First-principles data

[PET-OMAD-S (machine-learned potential)] Ca3GaO (Pm-3m): bulk modulus B = 53 GPa
[PET-MAD-S 1.6 (machine-learned potential)] Al6P3As2Sb (P3m1): bulk modulus B = 71 GPa
[PET-OMat-S (machine-learned potential)] MgHg2S3 (Imm2): bulk modulus B = 51 GPa
[BEEF-vdW] RbAgTiF6 (P312): bulk modulus B = 21 GPa
[PBEsol] KMg2Cd2Sb3 (R-3m): bulk modulus B = 30 GPa
[PET-MAD-S 1.6 (machine-learned potential)] SrAu2SiS3Se (P1): bulk modulus B = 28 GPa
[SevenNet-l3i5 (machine-learned potential)] LuRu2B2 (I4/mmm) (remark: doubtful: this method may have relaxed the cell to another structure than the given one): bulk modulus B = 194 GPa
[PET-MAD-S 1.6 (machine-learned potential)] Au4PdSn3 (Pmm2): bulk modulus B = 87 GPa
[PBEsol] In2Ga2AlSb5 (I-4m2): bulk modulus B = 48 GPa
[PET-OMAD-S (machine-learned potential)] Sc2InGaN4 (Cmmm): bulk modulus B = 193 GPa
[PBEsol] Ta2TiB6 (P6/mmm): bulk modulus B = 303 GPa
[SevenNet-l3i5 (machine-learned potential)] Ca2ZrO4 (Pbam): bulk modulus B = 121 GPa